PBEsol run on AuPt3 (Pm-3m, No. 221) (remark: doubtful) finished: mean Fermi velocity = 3.527 10⁵ m/s
PBE run on delafossite PdCoO2 (R-3m) finished: mean Fermi velocity = 5.351 10⁵ m/s
WC run on Au3Cu (Pm-3m) finished: mean Fermi velocity = 8.228 10⁵ m/s
r2SCAN run on L10 AuPd finished: mean Fermi velocity = 5.743 10⁵ m/s
PBEsol run on Ru3Ag (P4/mmm) (remark: doubtful) finished: mean Fermi velocity = 3.718 10⁵ m/s
RPBE run on ZrHfN2 (P-6m2, No. 187) (remark: doubtful) finished: mean Fermi velocity = 5.731 10⁵ m/s
optB88-vdW run on PbSiGe2 (P3m1, No. 156) (remark: doubtful) finished: mean Fermi velocity = 4.502 10⁵ m/s
r2SCAN run on TaNbAsP (Imm2) (remark: doubtful) finished: mean Fermi velocity = 3.374 10⁵ m/s
PBEsol run on α-NiS (P63/mmc, No. 194) (remark: doubtful) finished: mean Fermi velocity = 3.549 10⁵ m/s
WC run on NbTaC (P3m1, No. 156) (remark: doubtful) finished: mean Fermi velocity = 3.197 10⁵ m/s
WC run on PbSn (Pmma) (remark: doubtful) finished: mean Fermi velocity = 6.126 10⁵ m/s
PBE run on In (P63/mmc, No. 194) (remark: doubtful) finished: mean Fermi velocity = 9.552 10⁵ m/s